Calculated properties

1. cubic Y₂O₃ (Ia3̄, cubic), Y vacancy defect next to an O vacancy defect, charge -2, spin 1/2, on the Y site with 6 O at a mean 2.28 Å, about C1 symmetry, nucleus: Y with 5 O at 2.22 to 2.30 Å, 4.2 Å from the atom with the most spin: hybrid DFT (HSE06) (remark: hardly checked against measurements for such a metal; the orbital term is left out, and may be large; the isotropic part lacks core polarization) yttrium-89 principal hyperfine coupling closest to zero -78.1 MHz, yttrium-89 principal hyperfine coupling of intermediate magnitude -79.4 MHz, largest-magnitude principal value of the ⁸⁹Y hyperfine tensor -99.4 MHz
2. monoclinic HfO₂ (P2₁/c, monoclinic), Y at the Hf position next to Lu at the Hf position, charge -1, spin 1/2, about C1 symmetry, nucleus: Y with 7 O at 2.17 to 2.34 Å, part of the defect, 2.34 Å from the atom with the most spin: hybrid DFT (HSE06) (remark: this charge is never the stable one; the isotropic part lacks core polarization) yttrium-89 principal hyperfine coupling closest to zero 3.81 MHz, yttrium-89 principal hyperfine coupling of intermediate magnitude 3.91 MHz, largest-magnitude principal value of the ⁸⁹Y hyperfine tensor 4.30 MHz
3. hexagonal La₂O₃ (P3̄m1, trigonal), Y at the La position next to Hf at the La position, charge 0, spin 1/2, about C1 symmetry, nucleus: Y with 5 O at 2.22 to 2.43 Å, part of the defect, 3.58 Å from the atom with the most spin: hybrid DFT (HSE06) (remark: the isotropic part lacks core polarization) yttrium-89 principal hyperfine coupling closest to zero 0.78 MHz, yttrium-89 principal hyperfine coupling of intermediate magnitude 1.03 MHz, largest-magnitude principal value of the ⁸⁹Y hyperfine tensor -2.73 MHz
4. hafnon (HfSiO₄), Y at the Hf position next to F at the O position, charge -1, spin 1/2, about Cs symmetry, nucleus: Y with 7 O at 2.20 to 2.37 Å and 1 F at 2.34 Å, part of the defect, 4.19 Å from the atom with the most spin: hybrid DFT (HSE06) (remark: this charge is never the stable one; the isotropic part lacks core polarization) yttrium-89 principal hyperfine coupling closest to zero -0.04 MHz, yttrium-89 principal hyperfine coupling of intermediate magnitude -0.05 MHz, largest-magnitude principal value of the ⁸⁹Y hyperfine tensor -0.11 MHz